When Cu$_{2}$InSn(001) surface (Pmmn, orthorhombic) (t$_{film}$ = 14.2 Å) is calculated with DFT-HSE06, the calculated band gap is 0.0 eV.
We ran MS0 on Pt$_{4}$AuSn (P2$_{1}$/m, monoclinic) and found that its near-Fermi-level density of states (DOS, window half-width ≈ 0.4 eV) is 0.558 states/eV per atom.
We ran DFT-r2SCAN on Pd$_{2}$AgSb (Fm$\bar{3}$m, cubic) and found that its volume is 17 Å³/atom.
We ran DFT-PBEsol on a neutral Pd vacancy (6-fold site) in Sr3Pd8Au (C2/m) (36-atom cell, from the pure elements) and found that its energy of formation is 0.9 eV.
When Ga-site Sn in YCu$_{3}$Ga$_{2}$ (P6/mmm, hexagonal) (on 1 of 12 sublattice sites) is calculated with DFT-HSE06, the near-Fermi-level density of states (DOS, window half-width ≈ 0.4 eV) is 0.374 states/eV per atom.
We ran PET-OMat-S (machine-learned potential) on Ca$_{2}$Au$_{3}$InAl$_{2}$Ga$_{2}$ (I2$_{1}$2$_{1}$2$_{1}$, orthorhombic) and found that its shear modulus (VRH average) is 19.65 GPa, its E$_{Hill}$ is 53.82 GPa, its highest Γ-point phonon frequency of the simulation cell is 320.0 1/cm, its ΔH$_{mix}$ relative to Ca$_{2}$Au$_{3}$InGa$_{4}$ (P$\bar{4}$m2) and Ca$_{2}$Au$_{3}$InAl$_{4}$ (P$\bar{4}$m2) is 0.349 meV atom⁻¹, its ν$_{VRH}$ is 0.369 and its v$_{L}$ (polycrystal) is 3.529 km s⁻¹.
We ran WC on Co2Pt (Pnma) and found that its near-Fermi-level density of states (DOS, window half-width ≈ 0.4 eV) is 1.114 states/eV per atom, its spin polarization near the Fermi level is -55.42 % and its max. atomic spin moment m$_{s}$ is 1.810 Bohr magnetons.
We ran HISS on a neutral N vacancy (site 4 of 4) in Hf$_{4}$CN$_{3}$ (C2/m, monoclinic) (48 atoms per supercell) and found that its near-Fermi-level density of states (DOS, window half-width ≈ 0.4 eV) is 0.208 states/eV per atom.
When La$_{3}$Al$_{3}$Ga$_{2}$SnO$_{14}$ (P321, trigonal) is calculated with DFT-r2SCAN, the calculated band gap is 4.4 eV.
When Sc$_{2}$TiB$_{6}$(10$\bar{1}$0) surface (P6/mmm, hexagonal) (t$_{film}$ = 4.6 Å) is calculated with DFT-r2SCAN, the specific surface energy is 3.0 J/m^2.
We ran DFT-PBEsol on Fe3CoNi12 (P4/mmm) and found that its bulk modulus B is 228 GPa.
We ran SevenNet-l3i5 (machine-learned potential) on CsRbLa$_{2}$O$_{4}$ (P$\bar{6}$m2, hexagonal) and found that its bulk modulus B is 63 GPa.
When the (11-20) surface of HfAuIn (P-6m2) (4.7 Å film) is calculated with BEEF-vdW (remark: doubtful: it includes the strain energy of another functional's geometry), the specific surface energy is 0.9 J/m^2.
When La$_{2}$PdCu$_{3}$Sn$_{4}$ (C222, orthorhombic) is calculated with vdW-DF3-opt1, the near-Fermi-level density of states (DOS, window half-width ≈ 0.4 eV) is 0.448 states/eV per atom.
We ran optB86b-vdW on a (10-10) film of Y3RhGa3Sn2 (about 12 Å thick (on the ordered crystal's own axes), with Ge for the outermost Sn) and found that its near-Fermi-level density of states (DOS, window half-width ≈ 0.2 eV) is 0.377 states/eV per atom.
We ran DFT-HSE06 on a neutral Ti vacancy in TiWMn$_{4}$ (F$\bar{4}$3m, cubic) (24 atoms per supercell) and found that its near-Fermi-level density of states (DOS, window half-width ≈ 0.4 eV) is 0.804 states/eV per atom.
When Fe$_{5}$Ir (P4/mmm, tetragonal) is calculated with DFT-r2SCAN, the volume is 12 Å³/atom.
When IrCuZnGa(100) surface (I$\bar{4}$m2, tetragonal) (t$_{film}$ = 9.5 Å) is calculated with DFT-r2SCAN, the work function Φ is 4.5 eV.
When a neutral Ca vacancy in a sheet of Sr$_{2}$CaI$_{6}$ (45 atoms per supercell) is calculated with DFT-HSE06, the calculated largest spacing between adjacent energy levels near the Fermi level is 3.346 eV, the calculated energy gap between occupied and unoccupied states is 1.579 eV, the net spin magnetic moment per cell is 2 Bohr magnetons and the max. atomic spin moment m$_{s}$ is 0.417 Bohr magnetons.
We ran MACE-MPA-0+D3(BJ) (machine-learned potential) on Nb$_{2}$Ir$_{2}$GaSb (I$\bar{4}$2d, tetragonal) and found that its bulk modulus B is 184 GPa.
When TlSbO4 (Cmmm) is calculated with HSEsol, the calculated band gap is 1.1 eV.
When Ge-site Pd in copper germanium sulfide (Cm, monoclinic) (on 1 of 5 sublattice sites) is calculated with DFT-PBEsol (remark: doubtful: it relaxed to a cell whose proportions differ from the given one's by over 8%), the near-Fermi-level density of states (DOS, window half-width ≈ 0.4 eV) is 0.296 states/eV per atom.
When CrNi$_{5}$ (Amm2, orthorhombic) is calculated with PBEsol+DMFT, the max. long-lived d moment (PM state) is 0.853 Bohr magnetons, the largest instantaneous d-shell magnetic moment is 2.243 Bohr magnetons and the ratio of the quasiparticle effective mass to the band mass is 1.835.
We ran DFT-PBEsol on Cu$_{2}$SiSeTe$_{2}$(100) surface (Cmc2$_{1}$, orthorhombic) (t$_{film}$ = 12.2 Å) and found that its ionization potential (IP) is 4.5 eV.